Simulation summary

Pd5Cu2Sb in C2/m, neutral Cu vacancy, 32-atom cell, from the pure elements by r2SCAN -> formation energy 1.08 eV
monoclinic NiCoTe4 in C2/m, (010)-oriented surface, 3.8 Å film by AM05 -> work function 4.30 eV
InGa3Se4 in Pmm2, neutral In vacancy, 32-atom cell by HSE06+D3(BJ) -> theoretical widest gap near the Fermi level 1.085 eV, theoretical gap between filled and empty levels 0.000 eV
trigonal Sn7In2 in P-31m by vdW-DF-cx -> density of states within about 0.2 eV of the Fermi level 0.442 states/eV per atom
tetragonal PdCs2F4 in P4/mmm, Ba_Cs defect, 1 in 8 by vdW-DF2 -> net spin moment of the cell 0.999 μB, largest spin moment on one atom 0.182 μB
orthorhombic In3RhMg2 in Pmma, neutral Mg_i defect, 24-atom cell by PBEsol -> density of states within about 0.4 eV of the Fermi level 0.298 states/eV per atom
Y2ScAlN4 in I-4, Ga substituting for Al, 1 in 4 by r2SCAN -> lattice constant a 5.005 Å, lattice constant c 9.649 Å, mean distance from the doped site to its 4 nearest neighbours 2.000 Å, change in volume per atom 0.562 %
Ti2Pt in I4/mmm, (100) surface, 11.0 Å film by r2SCAN+SOC -> surface energy 2.42 J/m²